HSE06 hybrid DFT predicts that half-Heusler YNiSb has a computed bandgap of 0.5 eV.

HSE06+D3 gives trigonal GeSb4Te7 (space group P-3m1) a computed direct band gap of 0.12 eV, a computed band-gap energy (incl. SOC) of 0.00 eV, a density ρ of 6.84 g cm⁻³ and an E$_{hull}$ (compound itself excluded from the hull) of 0 meV per atom. As measured, GeSb4Te7 (P-3m1) has a density of 6.503 g/cm³ (trigonal, calculated from lattice parameters). As measured, GeSb4Te7 (amorphous) has an optical gap of 0.5 eV (film, optical transmission).

r2SCAN+U gives Sr$_3$CdV$_{12}$O$_{32}$ (space group C2/m) a computed bandgap of 1.0 eV.

band alignment in G0W0 (on r2SCAN's bands) predicts that the (110) surface of ZnCN2 (space group I-42d) has a G0W0 ionization potential of 8.28 eV.

r2SCAN meta-GGA predicts that the YCuAs$_2$(112) surface (space group P4/nmm) has an E$_{surf}$ of 1.0 J/m^2.

HSE06 hybrid DFT gives LaPtO3 (space group Pbcm) a computed bandgap of 1.0 eV.

r2SCAN meta-GGA predicts that EuRuIn$_5$ (space group P4/mmm) has a formation energy of -0.4 eV/atom.

r2SCAN meta-GGA gives FePd$_5$ (space group Cmmm) a density ρ of 11.15 g cm⁻³, an E$_{hull}$ (compound itself excluded from the hull) of -4 meV per atom, an atomization energy per atom of 4.32 eV/atom and a density of states at the Fermi energy of 0.69 per eV per atom.

r2SCAN meta-GGA predicts that a neutral vanadium vacancy in HfVIr (space group Imma) (V-rich) has a formation energy E$_f$ of 2.3 eV.

r2SCAN meta-GGA gives the (301) surface of HfVTc (space group Imma) a work function φ of 3.7 eV.

r2SCAN meta-GGA predicts that Mg$_2$PtSn (space group P6$_3$/mmc) has an atomic volume of 19 Å^3/atom.

r2SCAN+rVV10 gives the (112) surface of ScZr2In (space group I4/mmm) a work function φ of 4.0 eV.